DFT results

compound & symmetry & functional & heat of formation [eV/atom] \\
\hline
CaNiCu$_{4}$ & No. 187 & PET-OMat-S (machine-learned potential) & -0.14 \\